Simulation summary

Task: estimate the r2SCAN+U+rVV10 result for MnGe2Br6 [C2/m].
Answer: mean atomic volume 28.4 Å³/atom

Q: What does r2SCAN meta-GGA give for Ti4GeC2Bi [P-6m2]?
A: The mean atomic volume is 14.6 Å³/atom.

Task: estimate the r2SCAN+rVV10 result for NaAsTe2 [C2].
Answer: mean atomic volume 30.1 Å³/atom

Q: What does r2SCAN+rVV10 give for C16H12Br2N4O2 [P-1]?
A: The mean atomic volume is 10.9 Å³/atom.

Q: What does r2SCAN+rVV10 give for SrEuGeSe4 [Ama2]?
A: The mean atomic volume is 28.2 Å³/atom.

Q: What does r2SCAN+rVV10 give for Tl3TbBi2S6 [C2/m]?
A: The mean atomic volume is 26.5 Å³/atom.

Task: estimate the r2SCAN meta-GGA result for Cs2HBO2 [Cmc21].
Answer: mean atomic volume 20.2 Å³/atom

Task: estimate the r2SCAN+rVV10 result for RbTlGeOSeS [C2/m].
Answer: mean atomic volume 26.5 Å³/atom

Task: estimate the r2SCAN meta-GGA result for Ca3Rh2Ag [P4/mmm].
Answer: mean atomic volume 21.3 Å³/atom

Q: What does r2SCAN meta-GGA give for Sc6CoP2 [P-62m]?
A: The mean atomic volume is 18.8 Å³/atom.

Q: What does r2SCAN meta-GGA give for CsNaZn2P2 [P-3m1]?
A: The mean atomic volume is 23.9 Å³/atom.

Q: What does r2SCAN+U+rVV10 give for Mg2CrBr6 [C2/m]?
A: The mean atomic volume is 26.5 Å³/atom.

Q: What does r2SCAN meta-GGA give for CaRh6Ge3Sb [P-6m2]?
A: The mean atomic volume is 16.1 Å³/atom.

Q: What does r2SCAN+rVV10 give for CsLuMnSe3 [Cmcm]?
A: The mean atomic volume is 29.2 Å³/atom.

Q: What does r2SCAN meta-GGA give for Bi3TaO7 [C2221]?
A: The mean atomic volume is 14.9 Å³/atom.

Task: estimate the r2SCAN meta-GGA result for Zn2Al3 [C2/m].
Answer: mean atomic volume 15.7 Å³/atom

Task: estimate the r2SCAN+U result for Ca2YWO6 [P21/c].
Answer: mean atomic volume 13.0 Å³/atom

Task: estimate the r2SCAN meta-GGA result for Ni3SnTe5 [P2/m].
Answer: mean atomic volume 22.5 Å³/atom

Task: estimate the r2SCAN meta-GGA result for GdYW2Si2C [Cm].
Answer: mean atomic volume 17.7 Å³/atom

Q: What does r2SCAN meta-GGA give for BaPd2Al2 [I4/mmm]?
A: The mean atomic volume is 21.9 Å³/atom.

Task: estimate the r2SCAN+rVV10 result for Sr2PbSe3 [Immm].
Answer: mean atomic volume 30.0 Å³/atom

Task: estimate the r2SCAN+U+rVV10 result for TlIn2TiI6 [P1].
Answer: mean atomic volume 41.2 Å³/atom

Q: What does r2SCAN+rVV10 give for CaAgCl4 [I41md]?
A: The mean atomic volume is 26.2 Å³/atom.

Q: What does r2SCAN meta-GGA give for La4IrSn2 [C2/m]?
A: The mean atomic volume is 31.3 Å³/atom.